DFT results

## Rh [Fm3̄m], free-standing 1.35 nm thick (110) film, at 300 K, for charge transport in the [11̄0] direction in a slab of 10 atomic planes
PBEsol on rescaled r²SCAN geometries results
remark: not checked against measurements; functionals differ widely on its moments
ballistic electrical conductance per unit transverse length: 28.8 G₀/nm
ballistic conductance normalised to cross-sectional area: 1.67 ×10¹⁵ S/m²
bulk-normalized ballistic conductance per area: 0.717
σ/σ_bulk in the constant relaxation time approximation with τ = τ_bulk: 0.540

## intermetallic IrAl [Pm3̄m], free-standing 0.64 nm thick (110) film, slab of 3 atomic layers, ordered N adlayer (7.9 atoms/nm²) on the top surface, 300 K, transport along [001]
r2SCAN meta-GGA results
remark: not checked against measurements; the adsorbed layer is unstable against desorbing as molecules
width-normalised ballistic conductance for a chemical potential shift of -0.2 eV: 8.89 G₀/nm
width-normalised ballistic conductance for a chemical potential shift of -0.1 eV: 7.99 G₀/nm
width-normalised ballistic conductance for a chemical potential shift of +0.1 eV: 7.31 G₀/nm
width-normalised ballistic conductance for a chemical potential shift of +0.2 eV: 6.90 G₀/nm

## CoSi₂ (cobalt silicide) [Fm3̄m], free-standing 4.91 nm thick (111) film, 48 atomic layers thick, terminated on each side by Si 0.77 Å above the next Co plane before relaxation, current in the [12̄1] direction at 300 K
r2SCAN meta-GGA results
remark: not checked against measurements
width-normalised ballistic conductance for a chemical potential shift of -0.2 eV: 51.9 G₀/nm
width-normalised ballistic conductance for a chemical potential shift of -0.1 eV: 49.6 G₀/nm
width-normalised ballistic conductance for a chemical potential shift of +0.1 eV: 45.2 G₀/nm
width-normalised ballistic conductance for a chemical potential shift of +0.2 eV: 42.4 G₀/nm

## Mo [Im3̄m], free-standing 1.78 nm thick (110) film, slab of 8 atomic layers, ordered N adlayer (7.1 atoms/nm²) on the top surface, 300 K, transport along [11̄1̄]
r2SCAN meta-GGA results
remark: not checked against measurements
ballistic electrical conductance per unit transverse length: 22.8 G₀/nm
ballistic conductance normalised to cross-sectional area: 0.991 ×10¹⁵ S/m²
bulk-normalized ballistic conductance per area: 0.823
σ/σ_bulk in the constant relaxation time approximation with τ = τ_bulk: 0.621
ballistic conductance ratio G/G_clean (same crystallographic direction): 0.764

## Ir [Fm3̄m], free-standing 1.16 nm thick (100) film, slab of 6 atomic layers, ordered Cl adlayer (6.7 atoms/nm²) on the top surface, 300 K, transport along [001]
PBEsol on rescaled r²SCAN geometries results
remark: not checked against measurements
width-normalised ballistic conductance for a chemical potential shift of -0.2 eV: 21.7 G₀/nm
width-normalised ballistic conductance for a chemical potential shift of -0.1 eV: 20.2 G₀/nm
width-normalised ballistic conductance for a chemical potential shift of +0.1 eV: 19.4 G₀/nm
width-normalised ballistic conductance for a chemical potential shift of +0.2 eV: 19.1 G₀/nm

## Ru [P6₃/mmc], free-standing 1.41 nm thick (10-10) film, thickness 12 atomic layers, two Ru-terminated surfaces, each cut 0.78 Å above the underlying layer, T = 300 K, I ∥ [0001]
RPBE on rescaled r²SCAN geometries results
remark: not checked against measurements; functionals differ widely on its moments
width-normalised ballistic conductance for a chemical potential shift of -0.2 eV: 19.0 G₀/nm
width-normalised ballistic conductance for a chemical potential shift of -0.1 eV: 19.8 G₀/nm
width-normalised ballistic conductance for a chemical potential shift of +0.1 eV: 19.8 G₀/nm
width-normalised ballistic conductance for a chemical potential shift of +0.2 eV: 21.5 G₀/nm

## intermetallic RuAl [Pm3̄m], free-standing 1.9 nm thick (110) film, slab of 9 atomic layers, ordered F adlayer (7.9 atoms/nm²) on the top surface, 300 K, transport along [001]
PBEsol on rescaled r²SCAN geometries results
remark: not checked against measurements
ballistic electrical conductance per unit transverse length: 29.0 G₀/nm
ballistic conductance normalised to cross-sectional area: 1.19 ×10¹⁵ S/m²
bulk-normalized ballistic conductance per area: 0.926
σ/σ_bulk in the constant relaxation time approximation with τ = τ_bulk: 0.716

## TiSi₂ (titanium silicide) [Cmcm], free-standing 0.53 nm thick (001) film, at 300 K, for charge transport in the [11̄0] direction in a slab of 3 atomic planes
RPBE on rescaled r²SCAN geometries results
remark: not checked against measurements
width-normalised ballistic conductance for a chemical potential shift of -0.2 eV: 4.61 G₀/nm
width-normalised ballistic conductance for a chemical potential shift of -0.1 eV: 4.47 G₀/nm
width-normalised ballistic conductance for a chemical potential shift of +0.1 eV: 4.57 G₀/nm
width-normalised ballistic conductance for a chemical potential shift of +0.2 eV: 4.75 G₀/nm